[r²SCAN] Mn2Ga2Se5, ultrathin sheet, 180°-twisted bilayer with Se directly above non-interfacial Se (remark: doubtful): spin polarization around the Fermi energy = 76.72 %